hybrid DFT (HSE06) predicts that O14RhRu3Tl4 [R-3m, #166] has a calculated electronic band gap of 0.00 eV.
DFT (r2SCAN) gives the (210) facet of Li4Mo4N16Re3Ta3 [Amm2, #38] a surface energy per unit area of 2.23 J/m².
r2SCAN+U+rVV10 gives the (111) facet of CuO2Sr [Cmcm, #63] a surface energy per unit area of 0.99 J/m².
DFT (r2SCAN) gives K6Sc7Zr14O14N14 [R3] a formation enthalpy of -2.49 eV atom⁻¹.
DFT (r2SCAN) gives the neutral N vacancy in AlBe2N5Si2 [P2_1, #4] (N-rich limit) an E_f of 5.94 eV.
DFT (r2SCAN) gives a neutral S vacancy in KNa13Ra7Ba14Hg7As14S14 [P3] (S-rich) an E_f of 4.73 eV.
DFT (r2SCAN) gives O12TaV3Zn2 [P1, #1] an average volume per atom of 11.3 A^3/atom.
DFT (r2SCAN) gives Ni2Pd3Pt [P4/mmm, #123] a D_calc of 12.79 g/cc, an energy above the convex hull of competing phases of 4 meV per atom, a crystal binding energy relative to isolated atoms of 4.60 eV atom⁻¹ and a total density of states (TDOS) at EF of 0.97 per eV per atom.
r2SCAN+rVV10 gives CuInSiS4 [Cmcm] a magnetic moment per atom of 0.00 μB/atom.
r2SCAN+rVV10 predicts that the (100) facet of As16GaIn13LiMgMn [P1, #1] has a surface energy per unit area of 0.69 J/m².
hybrid DFT (HSE06) gives Rb4SrO2(O2) [Cccm] a calculated electronic band gap of 3.11 eV.
DFT (r2SCAN) predicts that Bi2SSe2 [R-3m, #166] has a G of 15 GPa and a tensile modulus of 37 GPa.